Simulation summary

1. ZrCoAs [F4̄3m, #216]: SCAN0 theoretical band gap 2.76 eV
2. BaPdZn₂Al [Imm2, #44], at p = 2 GPa: BEEF-vdW density of states within about 0.2 eV of the Fermi level 0.553 states/eV per atom
3. wurtzite ZnO [P63mc], -3% biaxial strain in the (10-10) plane: HSE06 theoretical band gap 2.52 eV [measured: unstrained ZnO (adamantine, P63mc): band gap = 3.3 eV (300 K)]
4. Mg₂Ga [P6̄2m, #189]: HSE06 (remark: doubtful: it includes the strain energy of another functional's geometry) energy of formation -0.15 eV per atom [measured: Mg2Ga (P-62c): formation enthalpy = -27.2 kJ/mol (derived from measured fusion and liquid mixing enthalpies, fusion and mixing calorimetry)]
5. CaCuO₂ [P4/mmm, #123], uniaxial strain ε = -0.75% along [110]: PBEsol volume 11.4 Å³ per atom
6. RuPtP [F4̄3m, #216]: PBEsol volume 14.2 Å³ per atom
7. Mo2SnN [P63/mmc]: HSE06 theoretical band gap 0.00 eV
8. ordered Sn₀.₅Ge₃.₅C [I4̄m2, #119]: GFN1-xTB (tight binding) volume 20.0 Å³ per atom
9. In₂BiSbS₂ [Cm, #8], uniaxial strain ε = -3% along [010]: DD-r2SCANH theoretical smallest direct gap 1.581 eV
10. LiZrIrSn [F4̄3m, #216]: LDA mean electron mass 0.53 electron masses
11. ordered Ta₀.₂₅Nb₀.₇₅Ru [Imm2, #44]: PBEsol energy of formation -0.23 eV per atom
12. Zr₈AgAuIn₂ [C2/m, #12], (001) biaxial strain, ε = +2%: r2SCAN (remark: without LO-TO splitting) top optical phonon 209 cm⁻¹